Sc12MgCo6 (space group Im-3, cubic) was studied in DFT (r2SCAN), where its magnetisation equals 0.011 T and its spin polarisation at Fermi level equals 5 %.
MnRh5In4 (space group P4/mmm) was studied in DFT (r2SCAN), where its magnetisation equals 0.34 T and its spin polarisation at Fermi level equals 10 %.
Within DFT (r2SCAN), CoNi3Pd4 (space group C2/m) is found to have a magnetisation of 0.68 T and a spin polarisation at Fermi level of -73 %.
LiYbP4O12 (space group C2/c) was studied in DFT (r2SCAN), where its magnetisation equals 0.053 T.
Within DFT (r2SCAN), NbFeIrPt (space group I-4m2, tetragonal) is found to have a magnetisation of 0.56 T and a spin polarisation at Fermi level of -24 %.
Within DFT (r2SCAN), MnFe4Zn (space group P-3m1, trigonal) is found to have a magnetisation of 2.15 T and a spin polarisation at Fermi level of -42 %.
Within DFT (r2SCAN), Mg2Ni2RuZn5 (space group P4/mbm, tetragonal) is found to have a magnetisation of 0.099 T and a spin polarisation at Fermi level of 9 %.
Within r2SCAN+U, Rb2LiPuF6 (space group Fm-3m, cubic) is found to have a magnetisation of 0.35 T.
BaSr2 (space group Cmcm, orthorhombic) was studied in DFT (r2SCAN), where its magnetisation equals 0.006 T and its spin polarisation at Fermi level equals -3 %.
Within DFT (r2SCAN), Y4CuGa (space group C2/c, monoclinic) is found to have a magnetisation of 0.094 T and a spin polarisation at Fermi level of 26 %.
Within r2SCAN+U, BaV(PO4)2 (space group P-1, triclinic) is found to have a magnetisation of 0.073 T.
Within DFT (r2SCAN), ZrAuAl (space group Pnma, orthorhombic) is found to have a magnetisation of 0.11 T and a spin polarisation at Fermi level of 20 %.
WCr3 (space group P4/mmm, tetragonal) was studied in DFT (r2SCAN), where its magnetisation equals 0.024 T and its spin polarisation at Fermi level equals -4 %.
Ni2RuIrAl4 (space group R-3m, rhombohedral) was studied in DFT (r2SCAN), where its magnetisation equals 0.085 T and its spin polarisation at Fermi level equals -6 %.
Within DFT (r2SCAN), Y2Ni4Ga3Ge (space group P-4m2, tetragonal) is found to have a magnetisation of 0.051 T and a spin polarisation at Fermi level of 2 %.
Ti9Cr4Co (space group P63/mmc, hexagonal) was studied in DFT (r2SCAN), where its magnetisation equals 0.13 T and its spin polarisation at Fermi level equals -53 %.
Within r2SCAN+U+rVV10, vanadyl molybdate (space group Cm, monoclinic) is found to have a magnetisation of 0.13 T.
ScMn3Ge2 (space group P63/mmc, hexagonal) was studied in DFT (r2SCAN), where its magnetisation equals 0.34 T and its spin polarisation at Fermi level equals -23 %.
La6PtP2S3 (space group C2/m, monoclinic) was studied in r2SCAN+rVV10, where its magnetisation equals 0.015 T and its spin polarisation at Fermi level equals 5 %.
Within DFT (r2SCAN), CoRhPt2 (space group Cmmm, orthorhombic) is found to have a magnetisation of 0.67 T and a spin polarisation at Fermi level of -20 %.
CeBiNpN2 (space group I4mm) was studied in DFT (r2SCAN), where its magnetisation equals 0.32 T and its spin polarisation at Fermi level equals 53 %.
Within DFT (r2SCAN), La2ZnIn2 (space group C2/m, monoclinic) is found to have a magnetisation of 0.034 T and a spin polarisation at Fermi level of 33 %.
Ca2NpS4 (space group Pbam, orthorhombic) was studied in DFT (r2SCAN), where its magnetisation equals 0.20 T.
Within DFT (r2SCAN), K4Pa3UO12 (space group Im-3m, cubic) is found to have a magnetisation of 0.036 T.
Within r2SCAN+U, CaMn3Ga4O12 (space group Im-3, cubic) is found to have a magnetisation of 0.64 T and a spin polarisation at Fermi level of 100 %.
Y2GaAl (space group P21/m, monoclinic) was studied in DFT (r2SCAN), where its magnetisation equals 0.063 T and its spin polarisation at Fermi level equals 37 %.
Rb3Gd(BO3)2 (space group P-3m1) was studied in DFT (r2SCAN), where its magnetisation equals 0.42 T.
CeAc2CuS5 (space group Cmc21) was studied in DFT (r2SCAN), where its magnetisation equals 0.052 T and its spin polarisation at Fermi level equals 84 %.
NaRh2O4 (space group Pnma) was studied in DFT (r2SCAN), where its magnetisation equals 0.16 T and its spin polarisation at Fermi level equals -44 %.
LaYSn (space group I4/mmm, tetragonal) was studied in DFT (r2SCAN), where its magnetisation equals 0.13 T and its spin polarisation at Fermi level equals 56 %.
Within DFT (r2SCAN), TlV3S5 (space group C2/m, monoclinic) is found to have a magnetisation of 0.13 T and a spin polarisation at Fermi level of 99 %.
KNpSn2Cl8 (space group P-1) was studied in r2SCAN+rVV10, where its magnetisation equals 0.13 T.